Simulation summary

anosovite-type tantalum(V) nitride, Se(N) defect, on the 8f site with 3 Ta neighbours at a mean 2.01 Å
functional: r2SCAN meta-GGA
nearest-neighbour Se–N distance, charge state +5: 1.84 Å
selenium displacement from the lattice site in the +5 charge state: 2.04 Å
nearest-neighbour Se–N distance, charge state +3: 1.99 Å
selenium displacement from the lattice site in the +3 charge state: 1.50 Å
nearest-neighbour Se–Ta distance, charge state +1: 2.43 Å
selenium displacement from the lattice site in the +1 charge state: 0.98 Å